DFT results

DFT-PBEsol predicts that Al1 Ga3 O6 (Cmc21) has an enthalpy of formation of -2.16 eV/atom.
DFT-HSE06 gives Al1 Fe2 Ga1 Ir4 (P4/mmm) an enthalpy of formation of -0.68 eV/atom.